DFT results

trifluoramine (P-3); BSE on r²SCAN; X-ray linear dichroism (XLD) at the fluorine K edge: 3.18 Mb; Bethe-Salpeter exciton binding energy Eb of the first F 1s absorption peak: 8.9 eV
CaCuO3 (Pnma), (121) slab; r2SCAN; E_surf: 0.96 J/m²
3R-tantalum disulphide, wavelength: 633, thickness: 10; r²SCAN, for the best-conducting or the mean polarisation; first plasmon energy Ep (best-conducting or mean polarisation): 1.16 eV; photon energy for an interband contribution of 1 to the imaginary permittivity (light polarized along the best-conducting direction or polarization-averaged): 1.96 eV
AgCu2Sc3S6 (P31m); r2SCAN; magnetic moment per atom: 0.00 μ_B/atom
Hf4Nb2O13 (Ima2); r2SCAN; ρ_calc: 9.18 g/cm3; E_hull (compound itself excluded from the hull): 40 meV/atom; E_coh: 7.39 eV atom⁻¹
Bi2Ge3Te6 (R-3m); derived from perturbation theory for the dielectric response (r²SCAN); refractive index for light polarised along the slowest principal axis: 6.64; average transverse effective charge of germanium: 7.42 e
Ga3N2O2F11 (P21/c); r²SCAN+rVV10; ρ_calc: 3.66 g/cm3; E_hull (compound itself excluded from the hull): 31 meV/atom; E_coh: 4.01 eV atom⁻¹
MgRu2Ir3 (P4mm); r2SCAN; ρph(300 K) along the best-conducting direction (r2SCAN): 12.19 μΩ-cm; maximum-to-minimum directional resistivity ratio from the r²SCAN functional: 3.20; ρph(77 K) from Ziman's formula with r2SCAN: 2.33 μΩ-cm; temperature coefficient of resistivity (TCR) due to electron-phonon scattering at room temperature, calculated with r2SCAN: 0.363 % per K; τ_Drude (300 K, r2SCAN): 7.6 fs; ħω_p (r²SCAN): 6.39 eV
ScTi4N5 (R-3m); anisotropic Eliashberg theory in r²SCAN; r2SCAN superconducting critical temperature from the anisotropic Eliashberg equations with any spin–orbit coupling (SOC) correction applied: 8.6 K
LaLuTe2 (R-3m); r²SCAN+rVV10; magnetic moment per atom: 0.00 μ_B/atom
germanium monophosphide (P4_2/m), (210) slab; r2SCAN; E_surf: 0.53 J/m²
paratellurite (tellurium(IV) oxide); HSE06+D3; magnetic moment per atom: 0.00 μ_B/atom